DFT results

lanthanum iron garnet (La₃Fe₅O₁₂) was studied in r²SCAN+U, where its volume per atom equals 13.0 A^3/atom. Within r²SCAN+rVV10, Au3Tl3P2 (R-3m) is found to have a volume per atom of 24.6 A^3/atom. Within DFT-r2SCAN, fcc Ir (Fm3̄m, no. 225) (without spin polarization) is found to have a formation energy per atom of 0.00 eV per atom. Within DFT-r2SCAN, YCoNi (Imma, no. 74) is found to have a magnetic moment per atom of 0.00 Bohr magnetons per atom. RbC₄O₃N₂H₄I (P2₁/c, no. 14) was studied in DFT-r2SCAN, where its formation energy per atom equals -0.73 eV per atom. CeB₁₂ (Fm3̄m, no. 225) was studied in DFT-r2SCAN, where its magnetic moment per atom equals 0.00 Bohr magnetons per atom. Within DFT-r2SCAN, the (031) surface of V5Si4 (Pnma) is found to have a vacuum work function of 4.50 eV. Within DFT-r2SCAN, ScAuAl (P6̄2c, no. 190) is found to have a shear modulus of 42 GPa and a Young modulus of 113 GPa.